Relaxed structures from a DFT study of As on Ga's site near the interface of Al2O3 on cation-terminated In0.5Ga0.5As(001)

They can include metastable forms and reference structures, such as a clean host or a free molecule. Learned potentials proposed many of the starting structures, and made any amorphous part.

A periodic cell (Al116As97Ga55H4In56O196, charge +1, net moment 1 μB), relaxed in HSE06:
524
Lattice="11.849 11.7451 0 -11.849 11.7451 0 0.4268 0.5867 31.418" pbc="T T T"
In -5.334 5.633 0.022
In -5.333 17.378 0.024
Ga -2.762 3.13 0.084
O -3.984 10.575 0.126
O 7.862 10.572 0.127
In -11.352 11.846 0.07
In 0.498 11.847 0.071
Ga -2.761 14.875 0.082
Ga 2.669 3.309 0.235
Ga 2.671 15.054 0.234
In -0.426 6.606 0.27
In -0.425 18.35 0.271
In -5.707 11.792 0.46
In 6.141 11.792 0.459
Ga -8.922 9.16 0.841
Ga 2.928 9.161 0.844
Ga -2.882 9.262 0.836
Ga 8.967 9.261 0.836
As 4.4 4.739 1.521
As 4.4 16.484 1.52
As -1.584 4.708 1.656
As -4.194 13.541 1.658
As 7.654 13.54 1.658
As -1.585 16.453 1.656
As -4.308 7.449 1.755
As 1.556 7.463 1.822
As -10.15 13.405 1.827
As 1.7 13.406 1.828
As -4.308 19.193 1.757
As 1.555 19.208 1.821
As -1.295 10.765 1.872
As 10.553 10.763 1.871
As -7.411 10.62 2.013
As 4.439 10.62 2.014
In 0.059 3.212 3.106
In -5.909 15.006 3.071
In 0.06 14.958 3.105
In 5.939 15.004 3.071
Ga 3.117 6.08 3.191
Ga -2.815 12.099 3.223
Ga 9.033 12.097 3.222
Ga 3.115 17.824 3.19
Ga -2.945 6.065 3.253
In -5.836 8.954 3.277
In 6.015 8.955 3.278
In 0.094 9.11 3.302
Ga -2.944 17.811 3.253
In 0.093 20.853 3.302
Ga -8.828 12.086 3.401
Ga 3.022 12.087 3.402
As 1.7 4.622 4.628
As -4.202 10.526 4.625
As 7.648 10.525 4.628
As 1.698 16.367 4.629
As -1.522 1.833 4.705
As -4.314 4.613 4.692
As -7.497 7.59 4.732
As -1.53 7.573 4.677
As 4.354 7.592 4.733
As -7.37 13.545 4.718
As 4.479 13.544 4.72
As -1.521 13.581 4.708
As -4.314 16.36 4.694
As -1.532 19.318 4.679
As -10.155 10.533 4.79
As 1.696 10.533 4.791
In 0.051 0.303 6.146
In 0.115 6.119 6.105
Ga -2.876 9.068 6.137
Ga 8.975 9.069 6.142
In -5.799 11.984 6.119
In 6.053 11.985 6.122
In 0.056 12.052 6.147
In 0.114 17.864 6.106
Ga -2.909 3.214 6.186
Ga 3.052 3.214 6.162
In -5.858 6.125 6.155
In 5.995 6.13 6.159
Ga -8.808 9.072 6.231
Ga 3.045 9.075 6.234
Ga -2.907 14.964 6.188
Ga 3.052 14.96 6.163
As 1.676 1.743 7.621
As -1.5 4.68 7.609
As 4.404 4.677 7.642
As -4.255 7.61 7.612
As 1.667 7.583 7.644
As 7.595 7.613 7.62
As -1.52 10.548 7.61
As 10.327 10.548 7.615
As -7.41 10.558 7.634
As 4.443 10.558 7.638
As -4.246 13.457 7.642
As 1.68 13.487 7.628
As 7.605 13.456 7.645
As -1.504 16.431 7.617
As 4.403 16.42 7.643
As 1.661 19.331 7.645
In 0.076 3.203 9.093
Ga -2.869 6.142 9.063
Ga 3.046 6.133 9.106
In -5.848 9.063 9.095
In 0.062 9.074 9.073
In 6.01 9.075 9.109
Ga -8.81 12.015 9.079
Ga -2.873 11.996 9.097
Ga 3.055 12.022 9.088
Ga 8.978 11.998 9.109
In -5.84 14.948 9.087
In 6.007 14.944 9.09
In 0.078 14.952 9.092
Ga -2.865 17.901 9.078
Ga 3.041 17.877 9.1
In 0.057 20.817 9.083
As -4.23 4.684 10.544
As -10.195 10.547 10.542
As 1.664 10.54 10.538
As -7.454 13.499 10.55
As 1.659 4.691 10.566
As -1.498 7.58 10.558
As 4.426 7.58 10.576
As -4.239 10.519 10.566
As 7.612 10.529 10.58
As -1.504 13.464 10.577
As 4.411 13.491 10.57
As 10.35 13.469 10.579
As -4.235 16.431 10.552
As 1.656 16.438 10.567
As -1.509 19.34 10.581
As 4.419 19.323 10.571
Ga -2.86 3.229 12.013
Ga 3.026 3.227 12.007
Ga -2.913 8.994 12
Ga 3.014 9.048 11.978
Ga 8.963 9.044 12.041
In -5.856 12.006 11.972
In 0.114 12.018 12.043
In 6.05 12.052 12.019
Ga -2.845 14.984 12.005
Ga 3.035 14.98 12.001
Ga 2.99 20.778 11.969
In 0.092 6.144 12.078
In 6.052 6.148 12.069
In 11.937 11.999 12.066
In 0.087 17.89 12.078
In 6.04 17.875 12.052
As -1.477 10.414 13.447
As -7.471 10.506 13.364
As 4.404 10.518 13.364
As -4.319 13.58 13.44
As 1.654 1.812 13.493
As -1.484 4.65 13.544
As 4.417 4.666 13.485
As 1.673 7.637 13.549
As 10.316 10.499 13.503
As 1.661 13.559 13.491
As 7.625 13.556 13.492
As 4.418 16.409 13.491
As -4.194 7.557 13.57
As -1.49 16.39 13.556
As -4.197 19.328 13.585
As 1.656 19.387 13.555
In -5.845 9.136 14.841
Ga -8.792 12.007 14.773
Ga 3.095 12.03 14.767
Ga 3.063 6.125 14.948
In 5.995 9.149 14.89
Ga 8.987 12.044 14.902
As -2.821 12.069 14.866
Ga 3.063 17.881 14.941
In -5.911 14.968 15.041
In 5.98 14.953 15
In 0.082 3.224 15.094
Ga -2.822 6.055 15.079
In -0.01 8.964 15.094
In 0.112 14.986 15.089
Ga -2.822 17.825 15.079
In -0.043 20.75 15.057
As -10.268 10.713 16.234
As 1.607 10.712 16.216
As -4.365 10.787 16.288
As 7.449 10.773 16.316
As 4.526 13.235 16.343
As 4.509 7.582 16.381
As -7.338 13.213 16.351
As 4.518 19.347 16.375
As 1.772 4.699 16.49
As 10.367 13.357 16.493
As -4.215 16.299 16.535
As 7.638 16.301 16.539
As 1.776 16.466 16.504
As -1.42 13.381 16.584
As -1.443 7.428 16.694
As -1.452 19.197 16.686
Ga 2.912 9.068 17.423
Ga 2.902 20.816 17.415
Ga -3.036 9.123 17.506
Ga 8.761 9.121 17.504
Ga 3.094 14.673 17.645
Ga -8.772 14.658 17.658
In -5.425 6.477 17.797
In 6.41 6.464 17.811
In 0.406 0.522 18.026
Ga -3.01 14.612 18.034
Ga 8.872 14.579 18.02
In 0.506 12.212 18.076
O 1.544 8.012 18.162
O 1.542 19.758 18.164
In 0.547 6.186 18.323
O -4.475 8.225 18.35
In 6.102 12.148 18.296
In -5.783 12.218 18.335
In 0.499 17.954 18.317
O 7.388 8.17 18.397
O 1.625 2.137 18.603
O 1.647 13.885 18.602
O 7.858 13.249 18.937
O -3.996 13.256 18.939
H -2.209 3.729 19.033
O -7.499 15.089 18.958
O 4.362 15.095 18.952
H -2.214 15.49 19.041
O -9 10.027 19.094
O 2.832 10.04 19.094
O -3.063 10.187 19.106
O 8.77 10.169 19.123
O 3.378 6.025 19.528
O 3.399 17.778 19.518
Al 1.38 8.988 19.602
O -6.078 10.323 19.647
O -7.522 12.476 19.619
O 4.366 12.461 19.604
Al 1.383 20.742 19.599
Al -4.599 9.335 19.745
O 5.753 10.267 19.675
O 0.745 4.634 19.78
Al 4.591 4.848 19.807
Al 7.244 9.307 19.765
O -0.315 9.355 19.835
O 0.746 16.386 19.766
Al 4.609 16.6 19.798
O -5.771 17.588 19.793
O 6.093 17.605 19.781
O 11.664 11.785 19.943
O -0.309 21.103 19.851
O -0.161 11.779 19.973
Al 1.176 2.968 20.092
Al 10.215 10.65 20.135
Al -1.623 10.66 20.138
Al 1.184 14.723 20.085
Al -7.79 10.812 20.151
Al 4.069 10.804 20.152
O -0.013 6.977 20.467
O -0.032 18.716 20.465
Al -7.456 14.011 20.609
Al 4.413 14.009 20.586
O -0.357 2.513 20.831
Al -3.804 13.233 20.769
Al 8.043 13.233 20.761
O -0.351 14.262 20.824
O -5.547 13.96 20.904
O 6.308 13.967 20.907
Al 3.126 6.821 21.013
O 2.311 8.336 20.952
Al 3.131 18.566 21.002
O 2.302 20.074 20.951
O 2.628 2.948 21.105
O -2.244 12.246 21.116
O 9.601 12.242 21.121
O 2.637 14.695 21.094
O -4.627 8.235 21.172
O 7.224 8.217 21.196
Al 0.485 5.529 21.261
Al -0.806 8.353 21.334
Al 0.488 17.274 21.252
Al -0.806 20.097 21.34
Al -5.615 6.73 21.356
Al 6.229 6.721 21.364
O -2.228 9.542 21.394
O -7.065 15.776 21.389
O 4.792 15.785 21.38
O -2.228 21.282 21.403
O -3.247 14.852 21.501
O 8.602 14.853 21.506
Al 11.451 12.6 21.636
Al -0.391 12.613 21.652
O -8.623 10.631 21.798
O 3.227 10.637 21.801
O -4.469 11.942 21.929
O 7.378 11.944 21.93
Al -1.518 15.043 21.947
Al -5.11 15.441 21.918
Al 6.748 15.445 21.918
Al -1.522 3.296 21.955
O 2.148 5.673 22.004
O 4.584 6.931 21.988
O 2.153 17.417 21.991
O 4.589 18.686 21.982
O -0.863 4.923 22.239
O -7.509 12.946 22.188
O 4.344 12.955 22.175
O -0.856 16.665 22.238
O -10.568 12.68 22.389
O 1.288 12.686 22.393
Al 3.103 15.843 22.44
O -4.885 17.19 22.356
O 6.966 17.199 22.351
Al 3.092 4.097 22.454
O -1.918 7.402 22.459
Al -3.32 8.562 22.482
O 0.377 9.06 22.514
Al 2.195 9.264 22.471
O -1.915 19.143 22.469
Al -3.318 20.301 22.492
O 0.378 20.798 22.525
Al 2.193 21.002 22.468
Al -5.829 12.839 22.626
Al 6.022 12.847 22.62
Al -2.83 11.503 22.81
Al 9.015 11.501 22.81
Al -8.949 12.111 22.83
Al 2.911 12.123 22.82
O -0.948 11.441 23.017
O 10.901 11.439 23.014
O -0.803 14.064 23.246
O -0.808 2.325 23.257
O -5.286 14.442 23.36
O 6.563 14.448 23.363
Al -1.544 6.049 23.497
Al -1.536 17.788 23.498
O 1.633 3.756 23.615
O 2.918 8.108 23.628
O 1.643 15.503 23.61
O 2.922 19.854 23.627
O 4.188 4.764 23.703
O -3.261 9.968 23.653
O 8.586 9.966 23.659
O 4.194 16.512 23.696
Al 1.069 2.068 23.794
Al 3.839 6.569 23.812
O -4.212 7.699 23.816
O 7.638 7.693 23.829
Al -0.006 10.226 23.81
Al 1.082 13.816 23.797
Al 3.847 18.317 23.807
Al -0.006 21.973 23.811
Al -4.55 6.002 24.043
O -2.966 12.914 23.954
O 8.88 12.91 23.959
Al -4.537 17.739 24.043
O 1.825 10.333 24.061
O 1.831 22.084 24.056
O -2.872 5.191 24.243
O -2.865 16.93 24.242
O -0.066 6.371 24.439
O -5.633 12.211 24.385
O 6.209 12.215 24.384
O -9.024 13.037 24.366
O 2.833 13.036 24.363
O -0.06 18.113 24.441
Al -4.471 13.524 24.6
Al 7.375 13.524 24.601
Al 1.211 5.12 24.731
O 5.312 6.819 24.738
Al 1.22 16.864 24.728
O 5.322 18.571 24.73
Al -1.505 13.439 24.914
Al 10.34 13.44 24.918
Al -3.639 8.949 25.085
Al 8.209 8.947 25.091
Al 2.433 8.981 25.09
Al 2.437 20.73 25.087
O 0.269 1.467 25.239
O 2.658 5.951 25.249
O -0.792 9.563 25.232
O 0.274 13.216 25.237
Al -6.78 16.415 25.247
Al 5.068 16.404 25.244
O -5.02 16.538 25.243
O 6.826 16.539 25.241
O 2.667 17.696 25.247
O -0.789 21.311 25.234
O -5.458 9.557 25.395
O 6.389 9.556 25.397
O -2.344 7.572 25.542
O -2.339 19.317 25.545
Al -3.287 4.155 25.716
Al -0.415 7.779 25.703
Al -3.282 15.898 25.718
Al -0.412 19.524 25.703
O -1.582 3.374 25.792
O -1.577 15.118 25.79
Al -6.418 8.172 25.895
Al 5.429 8.17 25.896
Al -5.731 11.237 25.869
Al 6.117 11.237 25.866
Al -8.125 13.224 25.889
Al 3.727 13.219 25.89
O -7.199 14.79 25.969
O 4.65 14.785 25.968
O -3.976 14.273 26.055
O 7.869 14.274 26.057
O 1.277 8.321 26.208
O 3.758 8.767 26.207
O 1.281 20.068 26.204
O 3.761 20.514 26.205
O 1.06 4.321 26.313
O -2.067 12.258 26.287
O 9.781 12.258 26.291
O 1.066 16.065 26.309
O -7.233 11.83 26.546
O 4.614 11.824 26.548
O -3.22 9.71 26.678
O 8.629 9.708 26.682
Al -1.53 10.517 26.692
Al 10.32 10.516 26.694
Al 0.769 1.062 26.843
Al 0.771 12.806 26.841
O 4.554 5.374 26.904
O 4.558 17.116 26.9
Al 2.645 5.119 27.018
Al -2.448 6.665 27.049
Al 2.649 16.864 27.017
Al -0.4 3.676 27.097
O -0.685 6.581 27.051
O -5.248 7.481 27.08
O 6.599 7.483 27.084
O 0.278 11.188 27.057
O -9.426 13.243 27.126
O 2.425 13.242 27.124
Al -0.394 15.421 27.093
O -0.68 18.325 27.051
Al -2.443 18.41 27.051
O 0.278 22.934 27.059
O -4.865 12.067 27.219
O 6.982 12.065 27.217
O -3.112 5.063 27.254
O -3.108 16.808 27.254
Al -3.357 13.048 27.381
Al 8.49 13.046 27.381
Al 2.632 8.106 27.589
Al 2.634 19.852 27.586
Al -6.975 15.427 27.736
Al 4.876 15.425 27.735
O -0.268 2.079 27.877
O -0.267 13.824 27.874
O 1.947 6.467 27.979
Al 7.663 8.85 28.025
Al -4.186 8.852 28.022
O 1.95 18.212 27.977
Al 5.621 6.347 28.126
Al 5.623 18.09 28.122
O 3.124 3.825 28.206
O -0.995 9.465 28.204
O 3.127 15.569 28.206
O -0.994 21.209 28.206
Al 0.288 6.217 28.444
O 4.194 7.576 28.398
O -5.754 9.711 28.439
O 6.096 9.713 28.444
Al -6.406 12.139 28.357
Al 5.443 12.134 28.356
Al 0.292 17.961 28.445
O 4.197 19.319 28.393
O -2.959 7.48 28.459
O -6.915 13.861 28.475
O 4.934 13.858 28.473
O -3.073 14.438 28.529
O 8.782 14.437 28.53
O -5.572 16.38 28.475
O 6.278 16.378 28.474
O -2.958 19.223 28.46
Al 0.4 10.419 28.605
Al 0.4 22.164 28.608
O -0.074 4.507 28.688
O 1.995 9.539 28.675
Al -3.833 15.988 28.72
Al 8.017 15.986 28.72
O -0.068 16.251 28.686
O 1.996 21.284 28.673
O -2.585 12.085 28.844
O 9.26 12.084 28.846
Al -8.745 13.715 28.758
Al 3.106 13.713 28.758
O -8.106 11.918 29.143
O 3.741 11.916 29.143
Al -1.225 13.135 29.239
Al 10.618 13.137 29.239
Al -1.831 8.487 29.448
Al -6.627 8.571 29.419
Al 5.222 8.573 29.422
Al -1.83 20.23 29.449
O -3.374 9.526 29.495
O 8.476 9.522 29.498
O -0.379 7.2 29.676
Al -8.791 10.485 29.749
O -0.052 11.766 29.72
O -0.377 18.943 29.677
O -0.055 23.512 29.721
O -5.654 7.115 29.751
O 6.195 7.116 29.754
Al 3.057 10.485 29.752
Al -3.761 11.174 29.779
Al 8.085 11.17 29.78
O -5.315 12.042 29.837
O 6.533 12.042 29.837
O 1.739 2.136 29.918
O 1.74 13.881 29.916
Al 0.652 3.537 30.021
Al 0.654 15.282 30.02
O -3.533 4.757 30.444
O -3.533 16.503 30.444
O -0.949 2.681 30.561
O -7.645 9.385 30.572
O 4.203 9.386 30.575
O -0.947 14.426 30.559
H -7.703 14.997 30.688
H 4.147 14.995 30.687
O 1.498 4.643 31.076
O 1.499 16.387 31.076
O -1.399 8.79 31.179
O -9.682 10.779 31.234
O 2.167 10.779 31.237
O -1.398 20.533 31.18
